Simulation summary

| crystal | symmetry | functional | result |
|---|---|---|---|
| trigonal YAl$_6$BN$_8$ | P3m1, no. 156 | r2SCAN | atomic volume 11 Å³/atom |
| PrScSb | I4/mmm | PET-OMat-S (machine-learned potential) | G$_H$ 32.92 GPa; isotropic Young's modulus in the Voigt–Reuss–Hill (VRH) scheme 84.08 GPa; elastic stiffness constant C$_{11}$ 95.73 GPa; elastic stiffness constant C$_{12}$ 48.34 GPa; elastic stiffness constant C$_{13}$ 41.54 GPa; elastic stiffness constant C$_{33}$ 111.7 GPa |